When ordered Si0.75Ge0.25C (P3m1, No. 156) is calculated with HSE12 (remark: doubtful: it includes the strain energy of another functional's geometry), the energy relative to the Cm order with 42% unlike pairs is 4.967 meV/atom. When Be2ZnCd2SSe4 (Cm, No. 8) (Cm ordered phase, 67% dissimilar pairs) is calculated with PBEsol+D3(BJ) (remark: doubtful: it includes the strain energy of another functional's geometry), the energy relative to the Cm order with 42% unlike pairs is -6.471 meV/atom.